DFT results

| formula | system | method | remark | result |
|---|---|---|---|---|
| a-InGaZnO4 (cooling rate 270 K/ps) | O atom (bonded to 1 In, 1 Ga and 1 Zn at 1.87 to 2.14 Å), defect-free, melt-quenched sample 7 | r2SCAN with semicore states | such values missed their lab check; a learned potential made the glass | quadrupole coupling C_Q of ¹⁷O 3.30 MHz |
| amorphous indium gallium zinc oxide with an atomic ratio of In:Ga:Zn = 1:3:2 | O atom (bonded to 1 Ga and 3 Zn; 3.37 Å from the defect) at interstitial H (charge -1; as a hydroxyl; nearest metals Ga at 2.4 Å, Zn at 2.6 Å, In at 2.9 Å, Zn at 3.0 Å and Zn at 3.0 Å) | r2SCAN | such values missed their lab check; a learned potential made the glass; metals trap two of the electrons, and in HSE06 such forms are almost never as stable as charge +1; includes a lasting rearrangement of the glass; the sign means little, as η is near 1 | quadrupole coupling C_Q of ¹⁷O -3.54 MHz; field-gradient asymmetry η 0.90 |